We ran optB88-vdW on WMoTe4 (P21/m) and found that its DOS within ~0.4 eV of E<sub>F</sub> is 0.307 states/eV per atom.

When Ru<sub>2</sub>PtNi<sub>2</sub>Si<sub>10</sub> (R3m, rhombohedral) is calculated with GGA-PBEsol, the DOS within ~0.4 eV of E<sub>F</sub> is 0.310 states/eV per atom.